Computed values

| Formula | Symmetry | System | Method | Density of states within about 0.2 eV of the Fermi level [states/eV per atom] |
|---|---|---|---|---|
| Rh-Ni-In compound Rh₄NiIn₅ | P4/mmm, tetragonal | - | r²SCAN+rVV10 | 0.417 |
| Ba-Pt-Zn compound BaPt₂Zn₄ | - | (100) film, about 8 Å thick (on the ordered crystal's own axes), with Mg for the outermost Zn | DFT (LDA) | 0.380 |
| Ba2Pt3 | Cmce | - | AM05 | 0.318 |
| RhPtPd4 | C2/m | (001) surface, 4.2 Å film | DFT-PBEsol | 2.219 |